AlIn4PSb4 [Cm, No. 8], Sn at the In position (site 2 of 4), 1-in-12 replacement by r²SCAN+D3(BJ)-ATM => calculated gap between filled and empty levels 0.000 eV
SiTi [Cmcm, No. 63], (010) face, 14.0 Å thick film by HSE12s => density of states within about 0.2 eV of the Fermi level 0.582 states/eV per atom
Al2CoPd3Pt3 [Cm, No. 8] by PBEsol => energy of formation -0.55 eV per atom
CaGaPdSr [C2, No. 5], In at the Ga position, 1-in-7 replacement by MS-PBEl (remark: doubtful: it includes the strain energy of another functional's geometry) => substitution energy 0.15 eV
Al4O7Sr [C2/c, No. 15], Sb at the Al position (site 2 of 2), 1-in-16 replacement by r2SCAN => calculated widest gap near the Fermi level 3.667 eV, calculated gap between filled and empty levels 3.667 eV [experiment: Al4O7Sr (C2/c): optical gap = 5.11 eV (powder, doped with 15% Dy3+, combustion synthesis, UV absorption)]
CrV11 [Cmmm, No. 65], (010) face, 12.5 Å thick film by HSE06 => calculated band gap 0.00 eV
AsFrLi2, slab model of the (010) surface, film thickness ~14 Å, plane indexed on the ordered lattice by PBEsol => ionization potential 2.73 eV
ordered CdS0.25Se0.75 [Pmn21, No. 31], As at the Se position (site 1 of 2), 1-in-12 replacement by HSE06 => calculated widest gap near the Fermi level 1.361 eV, calculated gap between filled and empty levels 0.000 eV